DFT results

At the r2SCAN level, the zirconium manganese silicide ZrMn$_{4}$Si$_{2}$ in P4$_{2}$/mnm shows a formation energy from the elements of -0.5 eV atom⁻¹.
At the r2SCAN level, the Sr-Cu-Sn compound SrCu$_{2}$Sn$_{2}$ in I4/mmm shows a formation energy from the elements of -0.3 eV atom⁻¹.